First-principles data

orthorhombic ScPtGaAl in Cmc2_1, Cd on the Al site, site fraction 1/8 / r2SCAN+SOC / density of states within about 0.4 eV of the Fermi energy: 0.396 states/eV per atom
tetragonal Na3GaI4 in I4/mmm, neutral Na-on-Ga antisite defect, 32-atom supercell / r2SCAN / average outward breathing displacement of the defect's nearest neighbours: -0.040 angstrom / max. displacement of host atoms: 0.041 angstrom
tetragonal ScTi4Ir5(1 1 0) surface in P4/mmm, thickness t = 8.3 Å / r2SCAN / E_vac − E_F: 4.3 eV
hexagonal YCuIn(10-10) surface in P-62m, thickness t = 19.3 Å / r2SCAN / E_vac − E_F: 3.3 eV
trigonal Y3AsS2(10-10) surface in P-3m1, thickness t = 3.4 Å / vdW-DF2 (remark: doubtful: it includes the strain energy of another functional's geometry) / surface energy: 1.1 J m-2
Co2AlSi, (110) slab, thickness t ≈ 8 Å (ordered-cell indices), Zn substitution at the outermost Al sites / HSE06 / net magnetization: 0.5 μ_B/atom
trigonal MgYPt2Si2 in P-3m1 / r2SCAN / density of states within about 0.2 eV of the Fermi energy: 0.351 states/eV per atom
greenockite (cadmium sulphide), Te on the Cd site, site fraction 1/24 / rMS-RPBEl / energy of substitution: 2.9 eV
Zr2Ti2CuAg in Pm / r2SCAN / density of states within about 0.4 eV of the Fermi energy: 0.748 states/eV per atom / ΔE_mix vs. I4mm ZrTiAg and I4mm ZrTiCu: 23.73 meV atom⁻¹
Fe8InGaAl6 in Fmmm / PBEsol / average nearest-neighbor distance around In (CN = 8): 2.531 angstrom
PbCdSe2 in P63mc / PBEsol / atomic volume: 29 Å³/atom
orthorhombic Sr5Pd2Sn in Fmmm, neutral Sn self-interstitial, 32-atom supercell / HISS (remark: doubtful: a label or description may not fit the structure that was computed) / density of states within about 0.4 eV of the Fermi energy: 0.429 states/eV per atom